{"compound": "Co", "space_group": "Fm-3m", "system": "kink in the B step (close-packed, with a triangular microfacet) on the (111) surface, unreconstructed, from the vicinal (9 11 5) surface with kinks 6.1 Å apart and terraces 7.1 Å wide, mean over the Co atoms with 11 neighbours within 2.94 Å", "method": "DFT (PBEsol)", "atomic shift from the bulk-truncated position perpendicular to the vicinal plane (positive toward the vacuum) [angstrom]": 0.04, "mean bond strain with respect to the bulk crystal [%]": -0.3, "centroid of the occupied d-projected DOS with respect to EF [eV]": -2.24, "magnetic moment on the atom [Bohr magnetons]": 1.63}